Calculated properties

## zinc-blende Si0.5Ge0.5, complex formed by a B-on-Si substitution and an O interstitial, an ordered alloy, charge -1, C1 but nearly Cs symmetry, local vibrational mode: the highest of 6, mainly a stretch of Si-O
r2SCAN results
remark: the structure may be metastable in r2SCAN
share of the mode's kinetic energy (on the defect's O): 0.77
share of the mode's kinetic energy (on a Si 1.60 Å from the defect's O): 0.22
angle of the motion from a ⟨111⟩ direction (for the defect's O): 3 degrees

## diamond-cubic Ge (Fd-3m, cubic), Mg substitutional, at the measured lattice, charge -2, Td symmetry, local vibrational mode: the only one, 3-fold degenerate
r2SCAN results
remark: the cell may be too small
share of the mode's kinetic energy (on the defect's Mg): 0.74
share of the mode's kinetic energy (on a Ge 2.48 Å from the defect's Mg, the highest in share of 3 such): 0.06
share of the mode's kinetic energy (on a Ge 2.48 Å from the defect's Mg, the 2nd highest in share of 3 such): 0.06
share of the mode's kinetic energy (on a Ge 2.48 Å from the defect's Mg, the 3rd highest in share of 3 such): 0.06
share of the mode's kinetic energy (on a Ge 2.49 Å from the defect's Mg): 0.06